Relaxed structures from a DFT study of randomly placed Ni atoms on W sites in W (Im-3m); 12.0 per 100 lattice sites

They can include metastable forms, forms that only their symmetry keeps from distorting, and reference structures, such as a clean host or a free molecule. Many lattices were held, and may come from another functional. Learned potentials proposed many of the starting structures, and made any amorphous part.

A periodic cell (24 Ni and 176 W atoms), relaxed in PBEsol with the lattice free:
200
Lattice="-3.0953 -6.213 -12.4863 3.1007 -12.4261 6.2419 -13.9542 -1.5506 4.6874" pbc="T T T"
W -4.632 -7.754 -10.967
W -6.185 -9.315 -9.366
W -3.068 -9.319 -9.363
W -6.193 -6.199 -9.378
W -3.081 -6.2 -9.348
Ni -1.456 -14.024 -7.782
W -7.769 -10.878 -7.792
W -4.641 -10.913 -7.801
W -1.542 -10.902 -7.812
W -14.004 -7.751 -7.799
W -10.877 -7.808 -7.797
W -7.753 -7.77 -7.811
W -4.599 -7.778 -7.813
Ni -1.537 -7.768 -7.752
W -4.636 -4.65 -7.799
W -3.078 -15.486 -6.279
W -3.048 -12.466 -6.286
W -9.342 -12.437 -6.282
W -6.215 -12.425 -6.255
Ni -9.292 -9.33 -6.264
W -12.469 -6.239 -6.252
W -6.26 -15.527 -6.243
W -12.376 -9.376 -6.234
W -15.496 -9.286 -6.208
W -6.231 -9.325 -6.247
W -3.068 -9.332 -6.242
W -9.322 -6.26 -6.243
W -6.187 -6.214 -6.242
W -3.051 -6.203 -6.206
Ni -12.444 -12.441 -6.111
W -1.495 -13.959 -4.763
W -1.442 -7.779 -4.764
W -7.878 -17.062 -4.725
W -4.668 -17.07 -4.692
W -1.491 -17.07 -4.692
W -10.809 -14.01 -4.683
W -7.799 -14.021 -4.682
W -4.648 -13.975 -4.727
W -13.957 -10.863 -4.663
W -10.837 -10.886 -4.695
W -7.753 -10.884 -4.675
W -4.621 -10.882 -4.684
W -1.491 -10.911 -4.706
W -10.865 -7.786 -4.682
W -7.752 -7.771 -4.678
W -4.618 -7.764 -4.7
W -7.747 -4.651 -4.678
W -4.62 -4.661 -4.666
W -1.55 -4.686 -4.672
W -13.94 -14.011 -4.643
W -13.957 -7.789 -4.63
W -9.367 -18.617 -3.158
W -12.354 -15.6 -3.156
W -12.402 -12.444 -3.188
Ni -3.076 -6.347 -3.172
W -6.239 -18.645 -3.139
W -6.265 -15.537 -3.118
W -3.095 -15.515 -3.143
W 0.007 -15.476 -3.122
W -9.308 -12.468 -3.134
Ni 0.038 -12.463 -3.131
W -6.177 -12.431 -3.12
W -3.017 -12.414 -3.124
W -12.45 -9.333 -3.076
W -9.314 -9.322 -3.145
W -6.182 -9.308 -3.118
W -3.052 -9.275 -3.131
W -15.51 -6.23 -3.136
W -12.413 -6.219 -3.126
W -9.293 -6.18 -3.112
W -6.144 -6.201 -3.101
W -6.224 -3.074 -3.108
W -3.097 -3.136 -3.108
Ni -9.308 -15.495 -2.993
Ni -13.889 -13.993 -1.653
W -13.896 -20.135 -1.562
W -13.892 -17.096 -1.572
W -10.907 -17.135 -1.568
W -7.786 -17.111 -1.57
W -4.661 -17.081 -1.57
W -10.914 -13.983 -1.558
W -4.638 -13.971 -1.575
W -1.504 -13.931 -1.556
W -13.936 -10.943 -1.581
W -4.618 -10.858 -1.553
W -1.469 -10.877 -1.552
W -10.89 -7.778 -1.557
W -1.504 -7.757 -1.554
Ni -13.953 -7.739 -1.628
W -4.595 -7.735 -1.55
W -10.862 -4.666 -1.557
W -4.581 -4.697 -1.552
W -1.556 -4.698 -1.565
Ni -1.543 -1.482 -1.566
W -7.762 -13.976 -1.548
W -10.878 -10.877 -1.549
W -7.75 -10.866 -1.547
W -7.756 -7.761 -1.541
W -13.961 -4.674 -1.548
W -7.744 -4.658 -1.548
Ni -12.492 -9.286 -0.108
W -12.417 -15.559 -0.014
W -9.324 -15.538 -0.038
W -6.205 -15.54 0.033
W -3.088 -15.51 0.008
W 0.019 -15.487 0.015
W -12.439 -12.429 -0.011
W -9.329 -12.422 0.006
W -6.173 -12.416 0.03
W -3.04 -12.4 0.043
W -9.355 -9.318 0
W -6.202 -9.305 0.028
W -3.063 -9.28 0.007
W 0.05 -9.338 0.039
W -12.444 -6.282 -0.005
W -9.321 -6.212 0.041
W -6.161 -6.216 0.048
W -0.007 -6.228 0.031
W -9.312 -3.079 -0.036
W -6.197 -3.11 0.013
W -3.068 -3.135 0
W 0.005 -3.11 -0.017
Ni -12.381 -18.656 0.084
Ni 0.019 -12.438 0.076
Ni -3.082 -6.276 0.069
W -10.93 -7.833 1.55
W -10.87 -17.08 1.569
W -7.756 -17.083 1.553
W -10.921 -13.96 1.569
W -7.765 -13.969 1.568
W -4.653 -13.969 1.581
W -1.549 -13.962 1.59
W 1.545 -13.978 1.621
W -13.919 -10.879 1.564
W -4.639 -10.87 1.598
W -1.545 -10.855 1.587
W -10.908 -10.831 1.589
W -7.773 -10.844 1.585
W -13.96 -7.806 1.557
W -4.643 -7.772 1.575
W -1.528 -7.771 1.618
W -7.774 -7.727 1.613
W -13.973 -4.681 1.586
W -10.889 -4.656 1.551
W -7.761 -4.702 1.607
W -1.539 -4.664 1.567
W -4.646 -4.643 1.554
W -7.781 -1.554 1.564
W -4.658 -1.544 1.557
Ni -9.47 -6.213 2.978
Ni -6.231 -15.569 3.134
W -9.285 -15.519 3.113
W -12.412 -12.393 3.144
W -9.325 -12.391 3.13
W -0.038 -12.397 3.107
W -9.371 -9.274 3.122
W -3.11 -9.347 3.137
W -12.38 -6.249 3.119
Ni -6.109 -6.214 3.075
W -3.126 -6.198 3.078
W -12.456 -3.085 3.128
W -9.338 -3.14 3.107
W -12.418 -15.492 3.152
W -6.175 -12.433 3.173
Ni -3.091 -12.416 3.19
Ni -12.386 -9.348 3.24
W -6.229 -9.262 3.183
W 0.041 -9.261 3.176
W 0.018 -6.246 3.163
W -6.217 -3.16 3.166
W -7.844 -7.619 4.599
W -7.823 -4.761 4.632
W -7.777 -13.972 4.668
W -4.636 -13.991 4.68
W -1.509 -13.979 4.7
W -10.894 -13.937 4.702
W -4.706 -10.858 4.724
W -7.771 -10.832 4.693
W -1.541 -10.824 4.7
W 1.612 -10.848 4.677
W -10.843 -7.744 4.7
W -4.612 -7.739 4.676
Ni -1.634 -7.746 4.682
W -10.819 -4.692 4.69
Ni -10.789 -10.87 4.761
Ni -6.247 -9.16 6.085
W -9.32 -15.533 6.242
Ni -6.216 -12.519 6.186
W -3.157 -12.423 6.203
W 0.012 -12.411 6.23
W -12.377 -9.304 6.239
W -9.239 -9.212 6.225
W -12.395 -12.379 6.27
W -9.232 -12.402 6.271
W -12.342 -6.209 6.256
W -7.644 -10.799 7.729
W -10.862 -13.969 7.801
W -7.756 -13.974 7.801
W -10.783 -10.851 7.756
Ni -9.266 -12.401 9.257

A periodic cell (24 Ni and 176 W atoms), relaxed in PBEsol with the lattice free:
200
Lattice="0.0009 -6.2108 -12.4451 -12.4473 -6.2137 3.1137 -6.2146 12.4138 -6.2182" pbc="T T T"
W -6.237 6.195 -18.642
Ni -7.783 4.633 -17.134
W -15.548 0.046 -15.551
W -12.481 3.116 -15.563
W -9.337 3.093 -15.525
W -6.2 3.082 -15.533
W -6.231 6.191 -15.504
W -17.146 -1.561 -13.986
W -13.989 -1.562 -14.002
W -10.873 -1.585 -14.031
W -7.767 -1.588 -13.983
W -4.678 -1.586 -13.989
W -17.117 1.542 -13.99
W -7.783 1.541 -13.985
W -4.651 1.549 -13.987
W -13.988 1.552 -13.987
W -10.875 1.551 -14.001
W -7.776 4.648 -14.023
W -4.657 4.638 -13.991
W -10.885 4.687 -13.989
Ni -15.51 -3.09 -12.479
W -15.542 3.107 -12.472
W -15.541 -6.192 -12.436
W -3.159 -6.226 -12.433
W -6.217 -3.176 -12.427
W -12.466 -3.126 -12.439
W -9.324 -3.14 -12.395
W -3.121 -3.126 -12.418
W -15.545 -0.043 -12.437
W -12.432 -0.009 -12.437
W -9.331 0.003 -12.431
W -6.223 -0.035 -12.419
W -3.101 -0.012 -12.431
W -12.403 3.116 -12.432
Ni -9.355 3.113 -12.439
W -6.245 3.12 -12.431
W -9.273 6.161 -12.439
Ni -6.233 6.209 -12.441
W -6.221 9.282 -12.442
W -13.99 -7.779 -10.871
W -10.83 -7.797 -10.938
W -7.791 -7.775 -10.891
W -4.658 -7.779 -10.88
W -10.875 -4.677 -10.885
W -1.576 -4.68 -10.869
W -10.882 -1.575 -10.884
W -17.132 1.541 -10.881
W -7.764 1.529 -10.888
W -4.627 1.526 -10.866
W -13.995 1.566 -10.87
W -10.872 1.558 -10.891
W -7.764 4.647 -10.892
W -4.633 4.645 -10.887
W -10.89 4.678 -10.863
W -7.79 7.765 -10.904
W -14.003 -4.669 -10.835
W -4.665 -4.664 -10.829
W -7.761 -4.648 -10.834
W -13.999 -1.557 -10.839
W -7.756 -1.63 -10.81
W -4.672 -1.574 -10.838
W -1.574 -1.55 -10.843
W -14.004 4.7 -10.832
W -6.226 -6.182 -9.358
W -9.317 3.092 -9.385
W -6.223 6.203 -9.362
W -12.41 -9.317 -9.332
W -12.438 -6.222 -9.322
W -9.332 -6.215 -9.339
W -3.114 -6.217 -9.335
W -15.544 -3.114 -9.328
W -12.44 -3.108 -9.311
Ni -9.403 -3.097 -9.288
W -9.33 -0.064 -9.317
W -6.225 -0.069 -9.279
W -3.134 -0.066 -9.294
W -15.596 0.01 -9.336
W -12.45 0.021 -9.308
W -15.557 3.123 -9.338
W -6.211 3.074 -9.318
W -12.434 3.178 -9.294
W -9.329 6.216 -9.313
W -12.443 6.273 -9.314
W -6.227 9.32 -9.337
Ni -9.321 -9.328 -9.232
Ni -6.097 -3.1 -9.218
W -3.25 -3.064 -9.213
Ni -10.805 4.66 -7.859
W -10.893 -7.758 -7.781
W -7.777 -7.739 -7.765
Ni -14.05 -4.727 -7.753
W -10.924 -4.655 -7.789
W -7.737 -4.606 -7.794
W -1.613 -4.611 -7.787
W -7.761 -1.574 -7.771
Ni -14.002 -1.47 -7.776
W -10.922 -1.528 -7.76
Ni -1.446 -1.546 -7.774
W -7.782 1.528 -7.768
W -4.69 1.478 -7.755
W -17.112 1.556 -7.779
W -13.993 1.576 -7.774
W -10.877 1.61 -7.775
W -7.827 4.641 -7.772
W -4.673 4.633 -7.776
W -17.055 4.698 -7.777
Ni -14.117 4.656 -7.834
W -10.891 7.732 -7.778
W -7.804 7.746 -7.777
W -4.674 7.76 -7.771
Ni -4.637 -4.777 -7.73
Ni -4.763 -1.473 -7.683
W -15.517 -3.13 -6.261
W -12.483 -3.109 -6.276
W -9.333 -3.087 -6.258
W -6.216 -3.097 -6.282
W -3.151 -3.072 -6.27
W -3.146 -0.05 -6.26
W -12.409 3.19 -6.257
W -12.315 6.13 -6.279
W -12.472 -9.325 -6.214
W -12.456 -6.214 -6.232
W -9.323 -6.175 -6.235
W -6.227 -6.186 -6.226
W -15.549 0.001 -6.224
W -12.422 0.028 -6.221
W -9.283 -0.009 -6.206
Ni -6.33 -0.044 -6.166
W -15.536 3.142 -6.203
W -6.236 3.053 -6.181
W -3.108 3.076 -6.232
W -9.366 3.175 -6.219
Ni -9.341 6.169 -6.208
W -6.264 6.18 -6.229
W -15.513 6.295 -6.23
W -9.353 9.269 -6.213
W -6.228 9.303 -6.21
W -10.919 -7.749 -4.661
W -14.018 -4.712 -4.706
W -10.912 -4.631 -4.697
W -4.679 -4.643 -4.742
W -7.769 -4.512 -4.659
W -13.988 -1.568 -4.709
W -4.714 -1.553 -4.745
W -1.56 -1.544 -4.7
W -7.761 1.504 -4.661
W -4.675 1.516 -4.664
W -13.987 1.566 -4.675
W -10.854 1.589 -4.661
W -7.811 4.639 -4.667
W -4.673 4.635 -4.66
W -17.095 4.672 -4.663
W -13.958 4.686 -4.713
W -10.905 7.706 -4.693
W -14.008 7.802 -4.679
W -7.797 7.765 -4.655
Ni -7.748 -1.66 -4.647
W -10.842 -1.549 -4.638
Ni -10.841 4.634 -4.562
W -4.672 7.758 -4.644
Ni -9.356 -3.101 -3.189
W -12.448 -6.2 -3.113
W -9.332 -6.095 -3.129
W -12.402 -3.101 -3.127
Ni -6.087 -3.099 -3.14
W -3.175 -3.101 -3.132
W -6.229 -0.059 -3.104
W -15.554 -0.004 -3.111
W -12.409 -0.018 -3.125
W -9.282 -0.047 -3.117
W -3.131 -0.012 -3.132
W -15.543 3.118 -3.068
W -12.417 3.106 -3.126
W -9.261 3.068 -3.092
Ni -6.255 3.125 -3.143
W -3.133 3.103 -3.11
W -6.216 6.147 -3.109
W -12.432 6.22 -3.139
W -9.325 6.195 -3.137
W -7.84 -1.679 -1.659
W -13.985 -4.664 -1.565
W -7.747 -4.629 -1.577
W -10.826 -4.543 -1.576
W -13.967 -1.566 -1.567
Ni -10.849 -1.577 -1.605
W -4.686 -1.555 -1.564
W -10.862 1.497 -1.553
W -4.694 1.523 -1.56
W -1.571 -1.553 -1.535
W -13.99 1.534 -1.537
W -7.731 1.487 -1.54
W -1.551 1.542 -1.543
W -12.429 -6.193 -0.002
W -12.404 -3.104 -0.015
Ni -9.326 -3.081 0.022
W -6.267 -3.064 -0.043
W -9.255 -0.08 -0.024
Ni -6.261 -0.066 -0.002
W -12.402 -0.04 -0.009
W -10.853 -4.608 1.553

A periodic cell (24 Ni and 176 W atoms), relaxed in PBEsol with the lattice free:
200
Lattice="-0.0032 12.4206 6.2111 0.0011 6.2191 -12.4398 -15.5519 0.0026 0.0027" pbc="T T T"
W -9.317 6.233 -12.429
Ni -12.449 6.256 -12.375
Ni -14.039 7.796 -10.851
W -4.747 7.814 -10.887
W -1.549 7.767 -10.879
Ni -7.666 7.853 -10.889
W -10.867 7.783 -10.836
W -12.447 6.213 -9.402
W -15.542 6.203 -9.344
W -3.131 6.221 -9.345
W -9.323 6.251 -9.348
W -6.233 6.261 -9.348
W -12.413 9.335 -9.324
W -3.157 9.324 -9.332
W -0.012 9.324 -9.328
W -9.285 9.358 -9.341
W -12.412 12.433 -9.278
W -6.235 12.388 -9.333
W -0.011 12.479 -9.303
Ni -6.163 9.353 -9.214
W -13.997 4.643 -7.787
W -10.896 4.665 -7.783
W -7.792 4.673 -7.789
W -4.669 4.663 -7.785
W -1.553 4.658 -7.771
Ni -10.932 7.724 -7.764
W -13.961 7.773 -7.814
W -7.798 7.788 -7.807
W -4.673 7.788 -7.77
W -14.012 10.902 -7.762
W -7.766 10.908 -7.792
W -1.608 10.916 -7.775
Ni -7.736 13.993 -7.814
W -4.678 13.975 -7.801
Ni -1.605 14.022 -7.785
W -1.548 7.775 -7.749
W -10.868 10.883 -7.748
Ni -4.593 10.911 -7.745
W -14.013 13.994 -7.747
W -10.869 13.982 -7.742
W -9.332 9.34 -6.25
W -6.212 9.343 -6.271
W -9.333 12.434 -6.285
W -6.239 12.421 -6.277
W -9.323 15.54 -6.256
Ni -3.133 15.524 -6.29
W -0.072 15.53 -6.303
W -6.198 15.55 -6.253
W -12.491 3.118 -6.218
W -9.329 3.117 -6.215
W -12.445 6.228 -6.242
W -9.335 6.233 -6.241
W -6.215 6.224 -6.227
W -3.108 6.213 -6.194
W -0.005 6.169 -6.224
W -3.123 9.315 -6.227
W -0.009 9.319 -6.218
W -12.446 9.373 -6.229
W -15.531 12.451 -6.225
Ni -12.489 12.496 -6.219
W -3.098 12.48 -6.245
W -12.443 15.453 -6.191
W -15.532 18.628 -6.213
W -4.661 4.638 -4.662
W -14.021 4.663 -4.656
W -10.888 4.665 -4.665
W -7.756 4.659 -4.652
W -14.036 7.789 -4.677
W -10.898 7.796 -4.707
W -7.765 7.777 -4.677
Ni -1.564 7.767 -4.682
W -7.78 10.899 -4.686
W -4.659 10.876 -4.715
W -1.56 10.855 -4.682
W -13.989 10.95 -4.666
W -10.899 10.954 -4.682
Ni -10.799 13.938 -4.731
W -7.813 14 -4.72
W -4.678 13.981 -4.702
W -1.54 13.99 -4.717
Ni -14.087 14.056 -4.698
W -14.006 17.051 -4.69
W -10.892 17.065 -4.673
W -7.769 17.119 -4.689
W -4.658 17.082 -4.728
W -1.569 17.072 -4.705
W -1.583 4.691 -4.649
W -4.62 7.757 -4.639
W -12.418 12.55 -3.232
W -12.4 15.49 -3.156
W -3.123 15.524 -3.164
W -12.447 3.1 -3.096
W -9.312 3.098 -3.097
W -6.199 3.079 -3.073
W -3.119 3.11 -3.104
W -0.014 3.092 -3.146
W -12.444 6.226 -3.105
W -9.316 6.224 -3.103
W -6.169 6.218 -3.104
W -0.047 6.216 -3.114
Ni -3.126 6.269 -3.116
W -9.331 9.345 -3.121
W -6.204 9.324 -3.132
W -3.124 9.303 -3.089
W -0.026 9.315 -3.095
W -12.444 9.366 -3.12
W -15.544 12.436 -3.134
W -6.229 12.429 -3.123
W -3.114 12.42 -3.136
W -9.369 12.464 -3.126
W -9.383 15.508 -3.141
W -6.239 15.538 -3.136
W -0.015 15.522 -3.108
W -4.669 1.489 -1.607
W -1.564 1.529 -1.55
W -4.65 4.678 -1.572
W -1.58 4.672 -1.556
Ni -4.643 7.747 -1.576
W -1.587 7.75 -1.587
W -14.012 7.767 -1.554
W -10.878 7.787 -1.555
W -4.657 10.838 -1.555
W -1.585 10.85 -1.566
W -14.002 10.894 -1.562
W -10.899 10.943 -1.569
W -7.772 10.871 -1.552
W -13.968 13.978 -1.597
W -7.817 13.977 -1.568
W -1.555 13.986 -1.572
W -13.992 1.528 -1.502
W -10.88 1.551 -1.517
W -7.745 1.557 -1.506
W -14.007 4.649 -1.537
W -10.876 4.661 -1.537
W -7.76 4.65 -1.538
W -7.732 7.763 -1.54
W -4.678 13.968 -1.537
Ni -10.849 14.008 -1.448
Ni -6.144 3.126 -0.07
W -6.211 0.02 -0.006
W -12.435 3.052 0.026
W -9.273 3.107 0.033
W -3.171 3.102 -0.009
W -0.007 3.088 -0.011
W -12.431 6.199 0.028
W -6.204 6.175 0.006
W -0.022 6.216 0.005
W -3.13 6.252 -0.039
W -12.462 9.329 0.007
W -9.316 9.308 0.004
W -6.155 9.297 -0.012
Ni -3.144 9.275 -0.001
W -0.052 9.32 0.031
W -12.455 12.436 -0.014
W -9.323 12.422 0.014
W -6.212 12.416 0.025
W -3.121 12.375 -0.005
W -0.018 12.441 -0.005
W -6.219 15.511 -0.001
W -3.085 15.52 -0.016
Ni -0.001 15.508 0.015
W -9.306 6.197 0.061
W -4.663 7.768 1.543
W -10.878 13.975 1.533
W -1.599 13.969 1.549
W -13.998 4.628 1.572
W -7.693 4.573 1.569
W -4.683 4.641 1.585
W -10.859 4.655 1.589
W -1.571 4.655 1.559
W -7.763 7.731 1.612
W -14.019 7.754 1.585
W -10.873 7.766 1.589
W -1.57 7.756 1.565
W -7.751 10.845 1.572
W -1.599 10.846 1.565
W -14.026 10.852 1.576
W -10.894 10.869 1.567
W -4.677 10.883 1.585
Ni -4.67 13.945 1.555
W -14.015 13.971 1.557
W -7.725 13.959 1.576
Ni -9.323 6.199 3.08
W -3.128 6.215 3.083
W -12.478 9.314 3.139
W -9.323 9.278 3.134
W -6.197 9.314 3.095
W -3.097 9.295 3.08
Ni -0.014 9.318 3.138
W -9.291 12.406 3.128
Ni -6.196 12.409 3.088
W -3.121 12.393 3.104
W -0.005 12.369 3.119
W -12.435 12.408 3.158
Ni -4.677 10.86 4.63
W -14.003 10.845 4.709
W -1.633 10.832 4.652
W -10.896 10.866 4.697
W -7.715 10.853 4.654
W -3.134 12.406 6.197
